DFT results

scandium indium yttrium nitride Sc3In2YN6 (No. 164)
functional: PET-OMAD-S (machine-learned potential)
bulk modulus K: 177 GPa